Computed values

Task: estimate the r2SCAN+U+rVV10 result for KMnO2 (Pmmn).
Answer: crystal density 4.04 g/cm3 and E_compound − E_competing phases -84 meV per atom

Task: estimate the r²SCAN result for monoclinic LiAgFeF₆ (Pc).
Answer: crystal density 4.31 g/cm3, E_compound − E_competing phases 24 meV per atom and cohesive energy per atom 3.89 eV atom⁻¹

Q: What does r2SCAN+rVV10 give for Tl2ZnS2 (Ibam)?
A: The crystal density is 6.99 g/cm3 and the cohesive energy per atom is 3.07 eV atom⁻¹.

Q: What does r²SCAN give for Sr2AsCl (Pnma)?
A: The crystal density is 3.91 g/cm3 and the cohesive energy per atom is 3.92 eV atom⁻¹.